Compound & Symmetry & Theory & V/N [Å³/atom] \\
\hline
monoclinic Zr4Hf2C3N3 & C2/m & PET-OMAD-S (machine-learned potential) & 12 \\